DFT results

1. CoZn3 [I4/mmm], (001) surface: r2SCAN+rVV10 work function Φ 4.1 eV
2. (01-18)-oriented Hf1 N4 Sc1 Zr2 surface [R-3m]: r²SCAN work function Φ 2.1 eV